a film of ε-Ni3N(10-11) on rhombohedral MgCN2(11-20) was studied in r2SCAN+rVV10, where its shortest distance across equals 1.91 Å and its interface dipole equals 0.716 eV.

Within r2SCAN+rVV10, P43212 ZnP2(001) on F-43m InP(100) is found to have a shortest distance across of 2.20 Å.

a film of hexagonal Hf(0001) on tetragonal Ba2HfS4(110), lattice match 2 was studied in r2SCAN+rVV10, where its shortest distance across equals 2.53 Å and its interface dipole equals 0.468 eV.

Within r2SCAN+rVV10, a film of cubic PrH2(111) on orthorhombic Bi2O2S(021) is found to have a shortest distance across of 2.42 Å and an interface dipole of -0.437 eV.

Within r2SCAN+rVV10, a film of face-centered cubic Au(110) on trigonal Ge2As2Te5(0001) is found to have a shortest distance across of 2.68 Å and an interface dipole of 0.751 eV.

Within r2SCAN+rVV10, P-3m1 NiTe2(0001) on P-3m1 HfS2(0001) is found to have a shortest distance across of 3.43 Å and an interface dipole of -0.558 eV.

Within r2SCAN+rVV10, a film of tetragonal TiAl3(101) on tetragonal SnO2(101) is found to have a shortest distance across of 1.75 Å and an interface dipole of -1.14 eV.

P63/mmc AuSn(10-11) on P3121 BiPO4(10-10) was studied in r2SCAN+rVV10, where its shortest distance across equals 2.11 Å.

a film of cubic LaN(100) on cubic Si(100) was studied in r2SCAN+rVV10, where its shortest distance across equals 1.76 Å and its interface dipole equals -2.42 eV.

a film of face-centered cubic Pt(100) on normal spinel MgIn2S4(100) was studied in r2SCAN+rVV10, where its shortest distance across equals 2.24 Å and its interface dipole equals -0.207 eV.

P6322 Ni3N(10-11) on Fmmm Rb2P3(111) was studied in r2SCAN+rVV10, where its shortest distance across equals 2.07 Å and its interface dipole equals 2.76 eV.

Within r2SCAN+rVV10, a film of tetragonal TiAl3(112) on trigonal CaSb2O6(10-12) is found to have a shortest distance across of 1.67 Å and an interface dipole of -0.368 eV.

a film of monoclinic Ni3Sn4(001) on orthorhombic PdSe2(001) was studied in r2SCAN+rVV10, where its shortest distance across equals 2.33 Å and its interface dipole equals -0.289 eV.

Within r2SCAN+rVV10, a film of tetragonal Ta2B(101) on cubic GaN(110) is found to have a shortest distance across of 2.04 Å and an interface dipole of -0.512 eV.

a film of cubic ScSb(100) on trigonal BaZnO2(01-12) was studied in r2SCAN+rVV10, where its shortest distance across equals 1.93 Å and its interface dipole equals 1.39 eV.

Fm-3m Rb2O(110) on P3221 SiO2(01-11), fit 4 was studied in r2SCAN+rVV10, where its shortest distance across equals 1.60 Å.

P63/mmc Mg(0001) on P63/mmc SrAgP(10-12), fit 2 was studied in r2SCAN+rVV10, where its shortest distance across equals 2.64 Å and its interface dipole equals 0.795 eV.

a film of orthorhombic YSi(111) on tetragonal TeO2(101) was studied in r2SCAN+rVV10, where its shortest distance across equals 1.70 Å and its interface dipole equals -0.638 eV.

Within r2SCAN+rVV10, a film of face-centered cubic Ac(110) on tetragonal Ga2AsP(100) [zincblende (110)], lattice match 4 is found to have a shortest distance across of 2.85 Å and an interface dipole of -1.76 eV.

Within r2SCAN+rVV10, a film of cubic BaSnO3(100) on cubic MgAl2O4(100) is found to have a shortest distance across of 1.93 Å.

Within r2SCAN+rVV10, Fm-3m CoSi2(111) on R3m Sb2TeSe2(0001) is found to have a shortest distance across of 3.00 Å.

Within r2SCAN+rVV10, P42/mnm TaO2(110) on P63/mmc Li3P(0001), fit 3 is found to have a shortest distance across of 1.84 Å and an interface dipole of 2.55 eV.

a film of face-centered cubic Pt(111) on TiO2(101) [P4_2/mnm], lattice match 2 was studied in r2SCAN+rVV10, where its shortest distance across equals 2.07 Å and its interface dipole equals 0.495 eV.

Pm-3m VTc(111) on P63/mmc GaSe(0001) was studied in r2SCAN+rVV10, where its shortest distance across equals 2.47 Å and its interface dipole equals -0.192 eV.